First-principles data

[DD-RSH-CAM] Al7BN8 (Cm), Cd on Al's site, an ordered alloy, on the 4b site with 4 N neighbours at a mean 1.90 Å (remark: this charge state isn't settled): minimum Cd–N interatomic distance in charge state +3 = 2.03 Å, displacement of Cd from the lattice site in charge state +3 = 0.35 Å, minimum Cd–N interatomic distance in charge state +2 = 2.05 Å, displacement of Cd from the lattice site in charge state +2 = 0.39 Å, minimum Cd–N interatomic distance in charge state -1 = 2.13 Å, displacement of Cd from the lattice site in charge state -1 = 0.06 Å